{"formula": "Rb2CuAgHfTe4", "sg": "C222", "xc": "MN15", "remark": "doubtful: it includes the strain energy of another functional's geometry", "energy of mixing from Rb2Cu2HfTe4 and Rb2Ag2HfTe4 in the C222 structure [meV/atom]": -0.498}